Formula; Case; Theory; Remark; Kinetic energy of the projectile at t = 0.8 fs [eV]; Kinetic energy of the projectile at t = 5 fs [eV]; Kinetic energy of the projectile at t = 9.2 fs [eV]; Kinetic energy of the projectile at t = 13.5 fs [eV]; Kinetic energy of the projectile at t = 18.2 fs [eV]; Kinetic energy of the projectile at t = 23.1 fs [eV]
H-passivated 2×1 Si(100) surface with each dimer atom capped by a single H; one impact of a neutral 50 eV Ar atom, incident at 55° from the normal, on a line that passes 1.07 Å from H 1.4 Å above the top and 1.85 Å from Si at the top, slab at 0 K, depths below the host's highest atom, negative above it; r2SCAN molecular dynamics; one trajectory, not a mean; 50.01; 49.89; 49.18; 47.14; 44.69; 42.71